Calculated properties

With DFT (r2SCAN), we obtain for Sm2W2C3 (space group C2/m) a cell volume per atom of 15.4 Å³ per atom.
Calculations on Ba3CoN3 (space group P6_3/m) (spin polarization neglected) with DFT (r2SCAN) yield an E_form of -0.55 eV/atom.
Calculations on TiTa6Re5 (space group Cmmm) with r²SCAN+rVV10 yield a calculated energy band gap of 0.00 eV.
Calculations on the (201) surface of NdCu2Sn2 (space group C2/m) with r²SCAN+rVV10 yield a surface energy per unit area of 1.12 J m-2.
With r²SCAN+rVV10, we obtain for La2Mg7 (space group R-3m) an elongation of the crystal's equilibrium form of 1, a degree of flatness of the equilibrium particle shape of 1.04, a percentage of total facet area from the dominant form in the equilibrium morphology of 33 %, an area-averaged γ of the equilibrium crystal shape (ECS) of 0.937 J m-2, a formation energy E_f of 5 nm NPs of 0.100 eV/atom and a Wadell sphericity of the Wulff polyhedron of 0.97.
With DFT (r2SCAN), we obtain for KCa(CO3)F (space group P-6m2) a net magnetic moment μ of 0.00 μB per atom.
Calculations on SrCuP (space group P63/mmc) with hybrid DFT (HSE06) yield a calculated Eg^dir of 1.04 eV and a calculated SOC-corrected band gap of 0.33 eV.
With DFT (r2SCAN), we obtain for the (001) face of α-BaZn2As2 (space group Pnma) a r2SCAN molecular adsorption energy of H2O of -0.82 eV.
With DFT-PBEsol, we obtain for Ta4SiC2 (space group Cmcm) an E_form of -0.64 eV/atom.
Calculations on Rh2InAl (space group P4/mmm) with DFT (r2SCAN) yield a bulk modulus of 189 GPa.
Calculations on Li3V5O10 (space group P-1) with r²SCAN+U yield a calculated density of 3.99 g/cm³ and a decomposition energy (negative if stable) of 57 meV/atom.
Calculations on the (110) face of ErTl7 (space group Fm-3m) with r²SCAN+rVV10 yield a surface energy per unit area of 0.66 J m-2.